DFT results

α-Al2O3, defect pair of an Al vacancy and Ge replacing Al, charge +1, spin 3/2, about C3 symmetry, nucleus: Al with 6 O at 1.82 to 2.00 Å, 1.93 Å from the atom with the most spin, mean of 3 alike by DD-PBE0 on HSE06 geometries (remark: a state with opposed spins is lower; the ground state is unsure) -> ²⁷Al nuclear quadrupole coupling constant (NQCC) 3.52 MHz, local spin population from Voronoi analysis -0.007 electrons